## hexagonal cadmium(II) telluride(10-10), slab thickness = 8.1 Å
PET-OMAD-S+D3(BJ) (machine-learned potential) results
surface energy: 0.43 J/m2

## GeSiN2O (space group No. 4)
DFT (PBEsol) results
formation energy: -1.21 eV/atom